a-InGaZnO4 (cooling rate 270 K/ps), O atom (bonded to 1 In, 1 Ga and 1 Zn at 1.86 to 2.09 Å), undefected host, quenched structure no. 2; LAK on r²SCAN geometries (remark: such values missed their lab check; a learned potential made the glass); quadrupole coupling C_Q of ¹⁷O: 4.73 MHz